Computed values

Compound, Symmetry, System, Method, Remark, Result
TiNiSi-type TiPtGe, -, -, SCAN+rVV10, -, electronic density of states near the Fermi level (within about 0.4 eV) 0.400 states/eV per atom
Fe7Mo6, R-3m, -, HSE12, -, calculated E_gap 0.00 eV
ZrCrRh2, Pmmm, -, PBEsol+SOC, -, calculated E_gap 0.00 eV
Ba5Se4Te, I4/m, -, GW (G0W0 from r²SCAN), -, calculated E_gap 3.23 eV
TaWS3Se, P3m1, -, optB86b-vdW, -, electronic density of states near the Fermi level (within about 0.4 eV) 0.348 states/eV per atom
MnFe, Cmmm, -2.4% biaxial strain in the (010) plane, DFT (PBEsol), doubtful, electronic density of states near the Fermi level (within about 0.2 eV) 1.025 states/eV per atom; highest spin moment of any atom 1.300 μ_B; strain-induced change in total energy 13.55 meV per atom; mean in-plane stress σ∥ (positive = tensile) -9.041 GPa
Co3CuSe4S4, C2/m, -, DFT (r2SCAN), -, volume per atom 17.1 Å³ per atom
CmO2, Fm-3m, -0.5% biaxial strain in the (111) plane, DFT (PBEsol), -, total magnetic moment per atom 2.00 Bohr magnetons per atom